- a-La<sub>2</sub>Si<sub>2</sub>O<sub>7</sub>, reaction La-O + H2S → La-SH + H-O of one molecule with one La-O bond, product, typical 2.43 Å bond, attacked La [6 O], leaving O [1 Si, 2 La, 116° and 136° to the bond]: r2SCAN+rVV10 (remark: a learned potential made the glass; other bonds change too; the attacked bond doesn't fully break) Bader charge on the attacked La atom 2.19 e, Bader charge on the leaving O atom -1.48 e, Bader charge on the S atom of the molecule -0.53 e, atoms-in-molecules (AIM) net charge of the transferred hydrogen 0.53 e
- amorphous La2O3, reaction La-O + CH3OH → La-OCH3 + H-O of one molecule with one La-O bond, at one 2.48 Å bond picked as typical, with the attacked La bonded to 7 O, and the leaving O to 4 La at angles of 93°, 98° and 103° to the bond, before the molecule comes: r2SCAN+rVV10 (remark: a learned potential made the glass) Bader charge on the attacked La atom 2.07 e, Bader charge on the leaving O atom -1.40 e